Within PBEsol, Zr₃CN (R-3, No. 148) (remark: without LO-TO splitting) is found to have a highest phonon wavenumber at q = 0 (without LO–TO splitting) of 574 cm⁻¹.
Sc₆LiCd₂Ga₃ (Immm, No. 71) was studied in r2SCAN, where its average DOS within approximately ±0.4 eV of the Fermi level equals 0.662 states/eV per atom, its highest phonon frequency at q = 0 for the cell used in the calculation equals 367.9 cm⁻¹ and its excess enthalpy over a mechanical mixture of Fm-3m Sc₂CdGa and Fm-3m Sc₂LiGa equals -10.25 meV/atom.
Cd₂PtAg (P4/mmm, No. 123) (in the Mg₂PtAg lattice) was studied in PBEsol, where its average DOS within approximately ±0.2 eV of the Fermi level equals 0.304 states/eV per atom, its average band velocity magnitude at EF equals 10.21 10⁵ m/s, its orientationally averaged unscreened plasma frequency equals 7.561 eV, its free-carrier plasma energy in the ab plane equals 8.106 eV, its Drude ħω_p (c-axis component) equals 6.332 eV and its directionally averaged resistivity–mean free path product equals 9.702 10⁻¹⁶ Ω m².
ordered W₀.₅Mo₀.₅SSe (P-6m2, No. 187) was studied in BEEF-vdW, where its elastic tensor component C33 equals 20.00 GPa, its elastic tensor component C44 equals 4.83 GPa and its νH equals 0.225.
Within MACE-MPA-0 (machine-learned potential), Rb₂InScS₄ (P2/m, No. 10) is found to have a volume per atom of 25 Å^3/atom.
Within r2SCAN, ordered Cd₀.₁₂₅Zn₀.₈₇₅S₀.₆₂₅Se₀.₃₇₅ (P3m1, No. 156) (remark: without LO-TO splitting) is found to have a highest phonon wavenumber at q = 0 (without LO–TO splitting) of 340 cm⁻¹.
Within r2SCAN+SOC, Ta₈MnMo (P-1, No. 2) (at 10 GPa) is found to have an average DOS within approximately ±0.2 eV of the Fermi level of 0.855 states/eV per atom.
SnGe₄O₉ (C2, No. 5) was studied in r2SCAN, where its lowest zone-center optical phonon frequency (negative if imaginary) equals 46.99 cm⁻¹, its average electronic part of the relative permittivity equals 3.731 and its isotropically averaged refractive index n(λ → ∞) equals 1.931.